First-principles data

Compound  Symmetry  System  Method  Remark  Result
rhombohedral Ge3Si7  R3m  -  PBE  -  harmonic average of the effective mass of holes over crystal directions 0.152 mₑ
Ga2AlN3  P3m1  +2.25% shear strain between [1-100] and [0001]  PBE  -  harmonic average of the effective mass of holes over crystal directions 0.450 mₑ; energy difference ΔE with respect to the unstrained lattice 1.699 meV/atom; shear stress 2.137 GPa
tetragonal magnesium metagermanate  P4mm  -  LDA  doubtful  harmonic average of the effective mass of holes over crystal directions 1.147 mₑ
LiInO2  I41/amd  -  PBEsol  -  harmonic average of the effective mass of holes over crystal directions 1.020 mₑ
trigonal ScBN2  P3m1  -  rSCAN  -  harmonic average of the effective mass of holes over crystal directions 0.659 mₑ
monoclinic CdSnSi2O6  C2/c  +1.2% (001) biaxial strain  TPSS  -  harmonic average of the effective mass of holes over crystal directions 1.413 mₑ
W2SSe3  -  sheet  PBEsol  -  harmonic average of the effective mass of holes over crystal directions 0.442 mₑ
cubic zinc sulfate  F-43m  -  r²SCAN+rVV10  doubtful  harmonic average of the effective mass of holes over crystal directions 7.636 mₑ
Ga2SeS  -  2D sheet, in-plane ε_xx = ε_yy = +2%  PBE  doubtful  harmonic average of the effective mass of holes over crystal directions 2.730 mₑ
zinc silicate-II  -  -  r2SCAN  doubtful  harmonic average of the effective mass of holes over crystal directions 2.796 mₑ
GeSiO4  P21  +0.8% uniaxial strain along [001]  RPBE+D3  -  harmonic average of the effective mass of holes over crystal directions 2.709 mₑ
β-Zn2V2O7  C2/m  -  PBE  -  harmonic average of the effective mass of holes over crystal directions 1.892 mₑ
rhombohedral In2Ga2AlP5  R3m  -2.4% (0001) biaxial strain  r²SCAN+rVV10  -  harmonic average of the effective mass of holes over crystal directions 0.304 mₑ
orthorhombic GaAlPSb  I212121  [100]–[001] shear strain: +5.4%  PBEsol  doubtful: the gap is so narrow that the bands may be inverted  harmonic average of the effective mass of holes over crystal directions 0.138 mₑ
rhombohedral YSc2InN4  R-3m  +2% (10-10) biaxial strain  PBEsol  -  harmonic average of the effective mass of holes over crystal directions 0.411 mₑ; energy difference ΔE with respect to the unstrained lattice 11.54 meV/atom; average in-plane stress (σ_xx + σ_yy)/2 (tensile > 0) 7.406 GPa
orthorhombic GeSi3  Pmm2  under an applied pressure of 2 GPa  PBE  -  harmonic average of the effective mass of holes over crystal directions 0.194 mₑ
CuInW2O8  P2  -  r2SCAN  doubtful  harmonic average of the effective mass of holes over crystal directions 2.856 mₑ
monoclinic In4AlN2As3  C2  -  LAK  doubtful  harmonic average of the effective mass of holes over crystal directions 0.103 mₑ
rhombohedral ZnZrI6  R3  [11-20]–[1-100] shear strain: +4.5%  LDA  -  harmonic average of the effective mass of holes over crystal directions 0.546 mₑ; energy difference ΔE with respect to the unstrained lattice 2.546 meV/atom; shear stress 0.536 GPa
rutile GeO2  P42/mnm  -1.6% uniaxial strain along [100]  WC  -  harmonic average of the effective mass of holes over crystal directions 2.580 mₑ; energy difference ΔE with respect to the unstrained lattice 0.855 meV/atom; uniaxial normal stress (compression negative) -1.850 GPa
monoclinic TlAg3Se2  C2/m  -2.4% (001) biaxial strain  PBE  doubtful: the gap is so narrow that the bands may be inverted  harmonic average of the effective mass of holes over crystal directions 0.315 mₑ
orthorhombic Cs2Pt3S2Se2  Fmm2  +3% axial strain in the [100] direction  LAK  -  harmonic average of the effective mass of holes over crystal directions 1.036 mₑ
triclinic GeSSe  P1  -  PBE+D3(BJ)  -  harmonic average of the effective mass of holes over crystal directions 0.522 mₑ
trigonal YGe2SbTe5  P3m1  under an applied pressure of 1 GPa  LDA  -  harmonic average of the effective mass of holes over crystal directions 0.124 mₑ
orthorhombic cesium peroxide  Immm  -  PBE  -  harmonic average of the effective mass of holes over crystal directions 1.812 mₑ
Mg6SSe5  R3  -  r2SCAN  -  harmonic average of the effective mass of holes over crystal directions 0.689 mₑ; shear modulus (VRH average) 17.88 GPa; Young's modulus E in the Hill approximation 48.03 GPa; stiffness matrix element C11 77.02 GPa; stiffness matrix element C12 42.28 GPa
monoclinic Ge8SSe7  Cm  -  rev-vdW-DF2  -  harmonic average of the effective mass of holes over crystal directions 0.405 mₑ
trigonal MgZnO2  P3m1  +0.75% axial strain in the [0001] direction  PBEsol  -  harmonic average of the effective mass of holes over crystal directions 1.000 mₑ; energy difference ΔE with respect to the unstrained lattice 0.202 meV/atom; uniaxial normal stress (compression negative) 0.872 GPa
monoclinic GaAl2N2P  P21  +3% axial strain in the [100] direction  GLLB-SC  -  harmonic average of the effective mass of holes over crystal directions 0.560 mₑ
orthorhombic PbSnO2  Cmc21  -  r²SCAN+rVV10  -  harmonic average of the effective mass of holes over crystal directions 1.035 mₑ
orthorhombic ZrHf3O8  C222  -  PBE  doubtful  harmonic average of the effective mass of holes over crystal directions 1.863 mₑ
monoclinic LaYTaNbO8  P2  +0.75% (001) biaxial strain  PBE  -  harmonic average of the effective mass of holes over crystal directions 1.865 mₑ; energy difference ΔE with respect to the unstrained lattice 0.981 meV/atom; average in-plane stress (σ_xx + σ_yy)/2 (tensile > 0) 1.563 GPa